Task: estimate the harmonic transition-state theory on RPBE//rev-vdW-DF2 result for AlH(CH3)2* → AlH(CH3)* + CH3* on CH3-precovered (7.8 nm⁻²) Al/Ir-terminated IrAl(110) (cell cross-section 1.02 nm^2) (remark: an adsorbed state may be short-lived; the saddle has no imaginary mode on a rigid slab; the surface itself rearranges; the layer rearranges into a higher form than its reference, and a lower one may exist; the reactant is unbound in this method, so this means little).
Answer: decadic logarithm of the forward rate coefficient in s⁻¹ at 200 °C -17.7, decadic logarithm of the forward rate coefficient in s⁻¹ at 300 °C -12.8 and decadic logarithm of the forward rate coefficient in s⁻¹ at 400 °C -9.4

Task: estimate the r²SCAN+rVV10 result for the reaction Si-H + HCl → Si-Cl + H2 of one molecule with one Si-H bond in silicon-rich hydrogenated amorphous silicon nitride (SiN:H) with 13% H (modelled as Si52N56H16) (at one 1.5 Å bond picked for a low transition state and for a low product, with the attacked Si bonded to 1 H, 2 N and 1 Si, and the leaving H to 1 Si, at the transition state) (remark: the glass is a bond-switching model).
Answer: q_Bader(attacked Si) 1.87 e, QTAIM charge of the leaving H atom -0.19 e, net Bader charge on the reacting molecule's Cl -0.72 e and atoms-in-molecules (AIM) net charge of the transferred hydrogen 0.16 e

Task: estimate the PBEsol on r²SCAN geometries result for Ag at an Ru site in a-Ru72B28 (sample mean, one value per site) (remark: the same calculation in r2SCAN missed its lab check; a learned potential made the glass; some hops differ from the host atom's; only 2 sites gave a value; sites were chosen for an easy hop of the host's atom).
Answer: excess activation energy of vacancy-mediated hopping over Ru's own (hop barrier difference less vacancy binding) -0.91 eV

Q: What does PBEsol on r²SCAN geometries give for interstitial lithium (Li_i) in dinickel silicide (Ni2Si) in Pnma (remark: not checked against measurements)?
A: The dissolution energy of Li, referenced to bulk Li is 2.79 eV.

Task: estimate the HSE06 result for a Si₂Ge-back-bonded Ge dangling bond near the interface of SiO2 with strain-free Si0.5Ge0.5(001) (1.4 Å into the Si0.5Ge0.5 from interface 1, total charge +1, reaction: Ge-H + H on an anion → bare Ge + H2) (remark: one path at one site in one model; the reactants have a lower arrangement; this method missed its lab check).
Answer: E_initial w.r.t. isolated dangling bond (q = 0) + H2(g) + hole at the Si0.5Ge0.5 VB edge 0.39 eV

Task: estimate the PBE0-D3(BJ)//ωB97X-D3(BJ) result for the pre-reactive complex for gas-phase ligand exchange between GeH2Cl2 and AlH3 to form GeH3Cl and AlH2Cl (spin-zero state) (remark: not checked against measurements).
Answer: enthalpy change from the free reactants at 298 K -46.6 kJ mol⁻¹

Task: estimate the r²SCAN + harmonic transition-state theory result for S_i diffusion in purple plague (AuAl2) in Fm-3m (S on the Au sublattice in equilibrium, displaced Au ejected, ambient 1 bar H2S plus 1 bar H2, dilute-limit, compound formation neglected) (remark: not checked against measurements; the lowest interstitial has a host atom off its site, which may take a high barrier to reach; in the undisturbed crystal it would dissolve less, bind to vacancies more strongly and perhaps move faster).
Answer: log₁₀ of the permeability Φ (atoms m⁻¹ s⁻¹) at 100 °C -15.0, log₁₀ of the permeability Φ (atoms m⁻¹ s⁻¹) at 400 °C 1.1 and log₁₀ of the permeability Φ (atoms m⁻¹ s⁻¹) at 800 °C 8.7

Q: What does r²SCAN ΔSCF on HSE06 geometries give for a Zn atom (bonded to 3 O at 1.90 to 2.04 Å and 1 N at 2.01 Å; bonded to the added N; 1.3 Å into the amorphous In3GaZn2O8 from the interface) at an O vacancy with added NH (charge +2; 0.4 Å into the amorphous In3GaZn2O8 from the interface) in a stack of amorphous HfO2 on amorphous In3GaZn2O8 (remark: atoms' shifts narrowly missed their lab check; one small model of the interface; includes a wider rearrangement of the stack; the passivant doesn't stay bonded at the defect; a lower structure may be missing)?
A: The Zn 2p core-level shift with respect to the mean binding energy in the interior of a-In3GaZn2O8 without the defect is 0.01 eV.

Q: What does RPBE on r²SCAN geometries give for Cr_i diffusion in zirconium (Zr) in P6_3/mmc (remark: not checked against measurements)?
A: The highest saddle-point energy along the Cr diffusion path relative to bulk Cr is 2.19 eV.

Q: What does LAK on r²SCAN geometries give for an O atom (bonded to 3 In and 1 Ga at 2.07 to 2.35 Å) in amorphous phase of In-Ga-Zn-O with 3:2:1 cation stoichiometry (undefected host, quenched structure no. 8) (remark: such values missed their lab check; a learned potential made the glass)?
A: The ¹⁷O quadrupolar coupling constant C_Q is -1.65 MHz.

Q: What does r²SCAN+rVV10//rev-vdW-DF2 give for HCOO adsorbed on Ir(111) precovered with 1.9 acac per nm² (1.61 nm² cell, acac: acetylacetonate) (remark: the same calculation in rev-vdW-DF2 missed its lab check on clean surfaces; the clean surface's cell may differ in width)?
A: The adsorption energy difference from the bare surface (positive if weaker) is -0.10 eV.

Q: What does r2SCAN give for a Ga atom (bonded to 4 O; 3.29 Å from the defect) at an O vacancy (charge +2; the missing O was bonded to 1 In, 1 Ga and 1 Zn; nearest metals Ga at 1.9 Å, Zn at 2.0 Å, In at 2.6 Å, Ga at 3.3 Å and Ga at 3.3 Å) in amorphous phase of In-Ga-Zn-O with 2:1:2 cation stoichiometry (remark: not checked against measurements; a learned potential made the glass; includes a lasting rearrangement of the glass; without the cell's charged background, about 0.2 eV higher per unit of positive charge; with the core hole its sign may differ)?
A: The initial-state Ga 1s core-level binding energy shift relative to the Ga average in the defect-free film is 0.02 eV and the defect-induced initial-state shift in the Ga 1s binding energy of the same atom is -0.04 eV.

Task: estimate the r²SCAN ΔSCF on r²SCAN+rVV10 geometries result for a surface O atom (bonded to 2 La, and to Ta of the adsorbate; 0.2 Å below the adsorbate-free surface's top heavy atom) beside the adsorbed product of the step O-Ta(NtBu)(NEt2)2* + H2O → O-Ta(NtBu)(NEt2)(OH)* + HNEt2 (earlier: Ta(NtBu)(NEt2)3 binds at O-H and loses NEt2 as HNEt2) on (0001)-oriented hexagonal La2O3 with a hydroxylated surface carrying 10.0 OH sites per nm² (θ = 0.83 nm⁻²) (remark: its lab check passed, but had no case like this; one of several forms of this termination; the surface is metastable, as it has a lower form; the substrate's O line converged slowly; the product may have lower forms).
Answer: O 1s initial-state shift vs. the substrate line 0.68 eV

Q: What does r2SCAN give for the beryllium-hydrogen pair (Be_C–H_i) in cubic diamond (carbon) (lowest-energy configuration for each charge state)?
A: The (0/-1) level relative to the valence band maximum is 0.45 eV, the shift per unit pressure of the (0/-1) defect level measured from the valence band edge, ET − EV is -2 meV/GPa and the rate of change with pressure of EC − ET for the (0/-1) level is 7 meV/GPa.

Task: estimate the PBEsol on rescaled r²SCAN geometries result for one F atom captured by the C monovacancy in niobium carbide (NbC) in Fm-3m (F neighbouring 6 Nb and 12 C, vacancy creation included, F from HF precursor giving off H2, C removed to its elemental phase) (remark: not checked against measurements; the defect's cell may have distorted, which slightly raises its energy).
Answer: E_sol (no ZPE) 0.67 eV and ΔE_sol (with r2SCAN ZPE correction) 0.59 eV

Task: estimate the r²SCAN with half a core hole result for an O atom (neighbours Ga at 1.79 Å (which has 4 O), In at 2.08 Å (5 O), In at 2.11 Å (6 O)) in amorphous phase of In-Ga-Zn-O with 2:3:1 cation stoichiometry (melt-quench model no. 8, without defects, 1 eV smearing, energy calibration from the experimental ZnO peak position) (remark: not checked against measurements; a learned potential made the glass).
Answer: O K-edge XAS peak cross-section (1st of 3 peaks) 1.23 Mb, O K-edge XAS peak cross-section (peak 2 of 3) 1.02 Mb and maximum cross-section of the 3rd of 3 peaks in the O K-edge absorption spectrum 0.76 Mb

Q: What does RPBE//r²SCAN+rVV10 give for the reaction Cu* + HCl(g) + pyridine(g) → Cu vacancy holding 1 H + CuCl(py)(g) (py = pyridine) at a top Cu atom (originally bonded to 1 O) on bare (111) facet of Cu2O (1.24 nm^2 surface supercell) (remark: not checked against measurements; its electronic state is in doubt)?
A: The overall ΔE per removed atom is -1.03 eV.

Q: What does HISS give for an S vacancy with added N near the interface of amorphous HfO2 on monolayer MoS2 (1.5 Å into the monolayer MoS2 from interface 1) (remark: one site in one model; the same calculation in HSE06 missed its lab check)?
A: The energy separation from the monolayer MoS2 VBM up to the (+1/0) transition level is 0.16 eV and the energy separation from the monolayer MoS2 VBM up to the (0/-1) transition level is 0.91 eV.

Task: estimate the r²SCAN molecular dynamics result for the recoil ejection of In from the surface of bare bixbyite In2O3(111) (single trajectory, In bonded to 5 O atoms of the slab and 0.87 Å lower than the highest atom, given 15.89 eV of kinetic energy along the outward normal, 1.78 nm² supercell, T = 0 K).
Answer: atomic-sphere magnetic moment of the In at t = 90.52 fs 0.00 Bohr magnetons, atomic-sphere magnetic moment of the In at t = 108.52 fs 0.00 Bohr magnetons, atomic-sphere magnetic moment of the In at t = 126.52 fs 0.00 Bohr magnetons, atomic-sphere magnetic moment of the In at t = 147.52 fs 0.00 Bohr magnetons and atomic-sphere magnetic moment of the In at t = 168.52 fs 0.00 Bohr magnetons

Task: estimate the r²SCAN with semicore states result for an O atom (bonded to 2 In and 2 Zn at 1.98 to 2.23 Å) in amorphous In-Zn-O with In:Zn = 1:3 (undefected host, quenched structure no. 7) (remark: such values missed their lab check; a learned potential made the glass).
Answer: ¹⁷O quadrupolar coupling constant C_Q 2.02 MHz

Q: What does HSE06 give for a nickel-on-silicon substitution (Ni_Si) in sinoite (disilicon dinitride oxide) (net spin moment: 5 μB for charge +1, 4 μB for charge 0) (remark: the spin is unsure)?
A: The (+1/0) level relative to the valence band maximum is 0.42 eV and the (+1/0) level's depth below the conduction band minimum is 6.18 eV.

Task: estimate the one-shot HSE06 on r²SCAN+rVV10 orbitals and geometries result for a free-standing (010) film of 6 cation layers cut from polar orthorhombic (Pca21) Hf0.5Zr0.5O2 (polar axis c, Hf and Zr in alternate planes, 2×1 cell, bare, doped with 1 La for Hf and 1 interstitial H per 53 Å² cell, dopants in the middle layers) (remark: not checked against measurements; the doped film is only metastable; includes a lasting rearrangement of the host).
Answer: dopant solution energy (H2O and hexagonal La2O3 consumed, monoclinic HfO2 formed) -0.245 eV per La

Q: What does r2SCAN give for F on Te's site next to a vacancy of Cd in zinc-blende CdTe in F-43m (charge +1, Cs symmetry, local vibrational mode: the 2nd highest of 2 found about its light atoms) (remark: the structure may be metastable in r2SCAN)?
A: The fractional contribution of the defect's fluorine atom to the kinetic energy of the mode is 0.66, the kinetic energy fraction of the mode localized on the larger contributor of the 2 Cd neighbors at 2.19 Å from the defect F is 0.17, the fraction of the mode's kinetic energy on a Cd atom 2.19 Å from the defect's F atom (smaller fraction of 2 such atoms) is 0.17 and the angle between ⟨100⟩ and the displacement of the defect F atom is 2 degrees.

Task: estimate the transition-state theory on r²SCAN+rVV10 result for a single In adatom at an A step (with a square microfacet) of Os(0001) (remark: this method missed its lab check on barriers; only a scale, as the barrier is under 3 kT).
Answer: on-terrace surface-diffusion hopping rate per path at 25 °C 1.1e+11 s⁻¹, on-terrace surface-diffusion hopping rate per path at 100 °C 1.8e+11 s⁻¹, on-terrace surface-diffusion hopping rate per path at 250 °C 3e+11 s⁻¹ and on-terrace surface-diffusion hopping rate per path at 400 °C 4e+11 s⁻¹

Q: What does HSE06 on r²SCAN geometries give for an In atom (neighbours O at 2.08, 2.16, 2.21, 2.25 and 2.33 Å; nearest metal Zn at 2.99 Å; 2.83 Å from the defect) at interstitial H (charge +1; as a hydroxyl; nearest metals Ga at 2.5 Å, Zn at 2.5 Å, Zn at 2.6 Å, In at 2.8 Å and Ga at 3.0 Å) in amorphous phase of In-Ga-Zn-O with 1:2:1 cation stoichiometry (remark: such values missed their lab check, which had only other elements; a learned potential made the glass)?
A: The ¹¹⁵In C_Q is -244 MHz and the η (EFG) is 0.19.

Q: What does HSE06 give for V_Ga near the interface of SiO2 on the polar faces of GaN (3.3-Å depth in GaN relative to interface 1, (0001) (Ga-polar) GaN face adjoining SiO2, bonded to 4 N atoms) (remark: one site in one model; not converged with the cell's size; this method missed its lab check)?
A: The position of the vertical -2 → -3 level above the top of the valence band of GaN is 2.91 eV, the energy gained by relaxing the defect in charge state -3 from the geometry of charge state -2 is 0.72 eV, the position of the vertical -3 → -2 level above the top of the valence band of GaN is 1.60 eV, the energy gained by relaxing the defect in charge state -2 from the geometry of charge state -3 is 0.59 eV and the mass-weighted structural difference between the equilibrium geometries in charge states -2 and -3 is 1.8 amu^½ Å.

Task: estimate the HSE06 on r²SCAN geometries result for a Ga atom (with a share of the trapped electrons; neighbours O at 1.88, 1.88 and 1.95 Å; nearest metal Ga at 2.50 Å; 1.79 Å from the defect) at an O vacancy with one H 2.3 Å away (charge -1; as H on metal; the missing O was bonded to 2 Ga and 1 Zn; the metals nearest to the vacant site are Ga at 1.6 Å, Ga at 1.8 Å, Zn at 2.5 Å, Zn at 2.9 Å and Zn at 3.3 Å) in amorphous Ga-Zn-O with Ga:Zn = 1:5 (remark: such values missed their lab check; a learned potential made the glass; metals trap two of the electrons, and in HSE06 such forms are almost never as stable as charge +1).
Answer: ⁷¹Ga C_Q -17.9 MHz and η (EFG) 0.31

Task: estimate the RPBE ΔSCF on r²SCAN+rVV10 geometries result for an F atom (bonded to Pt of the surface; F-surface Pt 1.95 Å) of reacted ClF3 (split into ClF (on Pt) and 2 × F (on Pt)) on uncovered (111) face of platinum (θ = 0.94 nm⁻²) (remark: its lab check passed, but had no case like this; other products may be lower).
Answer: BE(F 1s) relative to the Fermi edge with single-line experimental calibration 681.45 eV

Task: estimate the RPBE on r²SCAN+rVV10 geometries result for a Pca21 ZrO2(001) capacitor with VO2-terminated SrVO3(001) electrodes under short-circuit boundary conditions (8 cation layers thick, cubic perovskite SrVO3 electrodes strained to the film, abrupt single-domain model, P relative to cubic fluorite) (remark: not checked against measurements; the electrode is strained by up to 6.3%; an electrode reconstructed; sensitive to spin).
Answer: out-of-plane electric field in the film (negative when opposite to the polarization) 7.6 MV/cm

Task: estimate the LAK on r²SCAN geometries result for a Ga atom (bonded to 4 O; to 5 O without the defect; 2.29 Å from the defect) at an O vacancy (charge 0; the missing O was bonded to 3 Ga; nearest metals Ga at 1.4 Å, Ga at 1.6 Å, Ga at 2.3 Å, Ga at 3.1 Å and Ga at 3.6 Å) in amorphous Ga2O3 (a-Ga2O3) (remark: such values missed their lab check; a learned potential made the glass).
Answer: ⁷¹Ga C_Q 19.2 MHz

Q: What does PBEsol on HSE06 geometries give for a vanadium-on-silicon substitution paired with a carbon-site vacancy in 4H-silicon carbide in P6_3mc (4H polytype, charge +2, spin 1/2, on the hexagonal site of C and the quasi-cubic site of Si, about Cs symmetry, nucleus: C with 3 Si at 1.89 to 1.90 Å and 1 V at 2.06 Å, 2.06 Å from the atom with the most spin)?
A: The ¹³C isotropic hyperfine parameter a_iso is -15.2 MHz, the axial component b of the carbon-13 hyperfine tensor (A∥ = a + 2b) is 1.41 MHz and the integrated spin magnetization in the atom's Voronoi volume is 0.000 electrons.

Q: What does LDA on r²SCAN+rVV10 geometries give for a wurtzite AlN(0001) thin-film capacitor with its top and bottom Pt(111) electrodes shorted together (8 cation planes thick, fcc Pt strained to fit the film, abrupt single-domain model, with 1/3 N removed and 1/3 O added for each outermost cation at its top interface, at the bottom electrode) (remark: the same calculation in r2SCAN+rVV10 missed its lab check; an electrode reconstructed; includes any change in the interface's bonding)?
A: The electron barrier with polarization pointing away from the electrode minus that with it pointing toward the electrode is 0.02 eV.